DFT results

[DFT-PBEsol] rhombohedral Sr2PtSe (R-3m, #166): elastic Debye temperature θD = 211.1 K
[PET-MAD-S 1.6 (machine-learned potential)] CuInSn (R-3m): bulk elastic modulus = 63 GPa
[r2SCAN+SOC] tetragonal Rh2PtIn (P4/mmm, #123): computed electronic band gap = 0.0 eV
[SevenNet-l3i5 (machine-learned potential)] tetragonal RbAgZnO2 (I4mm, #107) (remark: without LO-TO splitting): highest-frequency Γ mode without LO–TO splitting = 770 cm-1
[optB88-vdW] rhombohedral RbK2LuBr6 (R3, #146): cell volume per atom = 38 Å³ per atom
[hybrid DFT (HSE06)] monoclinic AgTl2TaO4 (Cm, #8): formation energy from the elements = -1.5 eV atom⁻¹
[DFT-PBEsol] FeB-type TiSi, +1.12% shear strain between [100] and [010]: computed electronic band gap = 0.0 eV; vs expt.: unstrained TiSi (Pnma): band gap = 0 eV (metallic, no gap)
[hybrid DFT (HSE06)] HfNbRuCu (Pmmm): lowest zone-center optical phonon frequency (negative if imaginary) = -44.29 cm-1
[rVV10] tetragonal In2PbF4 (I4/mmm, #139): electron band mass = 0.33 mₑ
[DFT (r2SCAN)] monoclinic Ag3AlIn2Te6 (C2, #5): lowest zone-center optical phonon frequency (negative if imaginary) = 31.03 cm-1
[hybrid DFT (HSE06)] tetragonal BaAgSeF (P4/nmm, #129), +3% uniaxial strain along [100]: lowest zone-center optical phonon frequency (negative if imaginary) = 45.69 cm-1
[hybrid DFT (HSE06)] hexagonal LaMg3 (P63/mmc, #194): computed electronic band gap = 0.0 eV; vs expt.: LaMg3 (Fm-3m): band gap = 0 eV (a metal, no gap)
[DFT (r2SCAN)] monoclinic SrMgPO4F (C2/c, #15) (remark: without LO-TO splitting): highest-frequency Γ mode without LO–TO splitting = 1049 cm-1
[rVV10] VNbO5 (P4/nmm): formation energy from the elements = -2.6 eV atom⁻¹
[G0W0+BSE] rock-salt NaCl (Fm-3m), +2.4% biaxial strain in the (110) plane: binding energy of the lowest zero-momentum exciton = 0.862 eV, lowest bright exciton energy = 7.026 eV, refractive index at λ = 589 nm from the Bethe–Salpeter equation = 1.660; vs expt.: unstrained NaCl (Fm-3m): exciton binding energy = 0.81 eV, refractive index = 1.54 (visible)
[DFT-PBEsol] tetragonal SrTiPt2In (I-4m2, #119) (remark: without LO-TO splitting): highest-frequency Γ mode without LO–TO splitting = 213 cm-1